{"compound": "gold mercury gallium telluride (AuHg2GaTe4)", "space_group": "I-42m, no. 121", "method": "WC", "E_form [eV/atom]": -0.12}